hexagonal ordered Sn0.25Si0.75 (P-6m2), neutral Sn-site vacancy (VSn), cell size N_atoms = 32
functional: DFT (PBE)
electronic DOS in a window of about ±0.4 eV centered on the Fermi energy: 0.175 states/eV per atom

trigonal SeTeTi (P-3m1), neutral Se antisite on the Te site (SeTe), +1% biaxial strain in the (0001) plane of the ordered structure, 24-atom supercell
functional: PBE+D3(BJ)
electronic DOS in a window of about ±0.4 eV centered on the Fermi energy: 0.620 states/eV per atom